First-principles data

r2SCAN+rVV10 on rescaled PBEsol geometries run on cubic ruthenium monoaluminide (RuAl) (Pm-3m), step along [011] on the Al-ended (100) surface, unreconstructed, one layer high, from the vicinal (2 -1 1) surface with terraces 4.2 Å wide, lowest-energy edge termination in PBEsol at midway chemical potentials, whose least coordinated atom is Al with 6 neighbours, stoichiometric (remark: such dipoles came out smaller than the few measured ones) finished: step dipole moment per repeat unit (positive when it reduces the work function) = -0.676 D
PBEsol run on cubic titanium(III) nitride (TiN) (Fm-3m), open step along [11-2] on the N-ended (111) surface, unreconstructed, one layer high, from the vicinal (153) surface with terraces 4.5 Å wide, lowest-energy edge termination in PBEsol at midway chemical potentials, whose least coordinated atom is N with 3 neighbours, with 1 fewer N atom per period than the crystal and its terraces would have (remark: such dipoles came out smaller than the few measured ones) finished: step dipole moment per repeat unit (positive when it reduces the work function) = 2.224 D
r2SCAN+rVV10 on rescaled PBEsol geometries run on cobalt disilicide (CoSi2), open step along [11-2] on the (111) surface, fluorite structure, unreconstructed, terrace ending in a whole Si-Co-Si layer, one layer high, from the vicinal (132) surface with terraces 7.5 Å wide, third lowest-energy edge termination in PBEsol at midway chemical potentials, whose least coordinated atom is Co with 4 neighbours, with 1 fewer Si atom per period than the crystal and its terraces would have (remark: such dipoles came out smaller than the few measured ones) finished: step dipole moment per repeat unit (positive when it reduces the work function) = 0.852 D
LDA on rescaled PBEsol geometries run on Mo (Im-3m), step along [01-1] (that of faces tilted towards (111)) on the (211) surface, unreconstructed, one layer high, from the vicinal (433) surface with terraces 6.3 Å wide (remark: such dipoles came out smaller than the few measured ones) finished: step dipole moment per repeat unit (positive when it reduces the work function) = 0.121 D
r2SCAN+rVV10 on rescaled PBEsol geometries run on moly disilicide (MoSi2), step along [1-11] on the (110) surface, C11b structure, unreconstructed, one layer high, from the vicinal (3 2 -1) surface with terraces 9.8 Å wide, lowest-energy edge termination in PBEsol at midway chemical potentials, whose least coordinated atom is Si with 5 neighbours, stoichiometric (remark: such dipoles came out smaller than the few measured ones) finished: step dipole moment per repeat unit (positive when it reduces the work function) = -0.223 D
r2SCAN+rVV10 on rescaled PBEsol geometries run on nickel disilicide (NiSi2), B step (close-packed, with a triangular microfacet) on the (111) surface, fluorite structure, unreconstructed, terrace ending in a whole Si-Ni-Si layer, one layer high, from the vicinal (221) surface with terraces 11.0 Å wide, second lowest-energy edge termination in PBEsol at midway chemical potentials, whose least coordinated atom is Ni with 4 neighbours, with 1 fewer Si atom per period than the crystal and its terraces would have (remark: rough, as it depends on the slab's thickness; such dipoles came out smaller than the few measured ones) finished: step dipole moment per repeat unit (positive when it reduces the work function) = -0.120 D
PBEsol run on cubic nickel monoaluminide (NiAl) (Pm-3m), step along [011] on the Al-ended (100) surface, unreconstructed, one layer high, from the vicinal (6 -1 1) surface with terraces 12.2 Å wide, lowest-energy edge termination in PBEsol at midway chemical potentials, whose least coordinated atom is Al with 7 neighbours, with 1 fewer Al atom per period than the crystal and its terraces would have (remark: such dipoles came out smaller than the few measured ones) finished: step dipole moment per repeat unit (positive when it reduces the work function) = -0.181 D
PBEsol run on cubic copper (Cu) (Fm-3m), step along [010] on the (100) surface, unreconstructed, one layer high, from the vicinal (501) surface with terraces 8.9 Å wide (remark: such dipoles came out smaller than the few measured ones) finished: step dipole moment per repeat unit (positive when it reduces the work function) = 0.109 D
PBEsol run on cubic aluminium (Al) (Fm-3m), A step (close-packed, with a square microfacet) on the (111) surface, unreconstructed, one layer high, from the vicinal (335) surface with terraces 9.0 Å wide (remark: such dipoles came out smaller than the few measured ones) finished: step dipole moment per repeat unit (positive when it reduces the work function) = -0.061 D
PBEsol run on hexagonal elemental ruthenium (Ru) (P6_3/mmc), step along [-12-10] on the (10-10) surface, unreconstructed, terrace ending in a close pair of planes, one layer high, from the vicinal (40-41) surface with terraces 16.9 Å wide, lowest-energy edge termination in PBEsol, whose least coordinated atom is Ru with 8 neighbours (remark: such dipoles came out smaller than the few measured ones) finished: step dipole moment per repeat unit (positive when it reduces the work function) = -0.028 D